Ti$_3$VCN$_3$(11$\bar{2}$0) slab [#160], 5.9 Å thick film / r²SCAN / work function: 3.50 eV
Sc$_2$InS, (11$\bar{2}$0)-oriented film, roughly 9 angstroms thick, using the ordered phase's crystallographic axes, outermost sulfur atoms replaced by tellurium / HSE06 / work function: 3.28 eV
HfPd$_2$In, (110)-oriented film, thickness ≈ 10 Å, Mg substituted for the outermost In / HSE06 / work function: 4.11 eV
InAl$_5$(110) slab [#123], 8.3 Å thick film / r2SCAN+rVV10 / work function: 4.32 eV
NbPdGa(110) slab [#107], 10.2 Å thick film / TM / work function: 4.27 eV
UPt(001) slab [#63], 6.0 Å thick film / PBEsol+SOC (remark: doubtful) / work function: 3.80 eV
CaPtSn(10$\bar{1}$0) slab [#189], 6.4 Å thick film / PBEsol / work function: 2.80 eV
Mn$_2$Pd$_3$Au$_6$(001) slab [#12], 9.8 Å thick film / optPBE-vdW / work function: 5.11 eV
Pd3AuSn [C2/c], (001) surface, 9.2 Å film / OFR2 / work function: 4.86 eV
Mn5FeCo4 [P4/mmm], (110) surface, 4.0 Å film / PBEsol+SOC / work function: 4.05 eV
IrSn2 [Fm-3m], (311) surface, 3.8 Å film / HSE06 / work function: 4.25 eV
Au$_2$AgZn$_4$(10$\bar{1}$1) slab [#166], 11.1 Å thick film / r²SCAN / work function: 4.11 eV
WMoGe4 [Cmmm], (010) surface, 16.4 Å film / r2SCAN+SOC / work function: 4.50 eV
Ba$_3$Pd$_2$Ge$_4$(110) slab [#12], 7.9 Å thick film / PBEsol / work function: 3.16 eV
ordered Mg$_{0.75}$Zn$_{0.25}$Ga(100) slab [#71], 7.5 Å thick film / r2SCAN+SOC / work function: 3.43 eV
Ti$_3$Zn$_2$Ga(110) slab [#123], 4.0 Å thick film / PBEsol / work function: 3.88 eV